Q: What does LAK on r²SCAN geometries give for an In atom (neighbours O at 2.08, 2.09, 2.14, 2.25, 2.30 and 2.47 Å; nearest metal Zn at 3.19 Å; 5.2 Å from the defect) at an O vacancy (charge +1; the missing O was bonded to 2 In, 1 Ga and 1 Zn; nearest metals Ga at 1.7 Å, In at 2.4 Å, Zn at 2.6 Å, In at 2.8 Å and Zn at 3.2 Å) in InGaZnO4 in the amorphous state (remark: not checked against measurements; a learned potential made the glass; the isotropic part lacks core polarization; this form is never the stable one in HSE06)?
A: The isotropic hyperfine interaction with the indium-115 nucleus is 49.1 MHz, the weakest principal hyperfine coupling to the indium-115 nucleus is 47.7 MHz, the principal hyperfine parameter Aii of ¹¹⁵In (second largest in magnitude) is 47.8 MHz and the principal hyperfine parameter Aii of ¹¹⁵In (largest in magnitude) is 51.8 MHz.